First-principles data

Task: estimate the BEEF-vdW result for Pb2ZnO2Cl2 (space group C2/m).
Answer: electron effective mass 0.53 m_e